Task: estimate the SCAN result for Br12CaCs4PbSn2 (I4/mmm) (remark: doubtful: it includes the strain energy of another functional's geometry).
Answer: energy relative to the composition-weighted average of Cs2PbSnBr6 and Cs2CaSnBr6 in their P4/mmm forms 1.844 meV per atom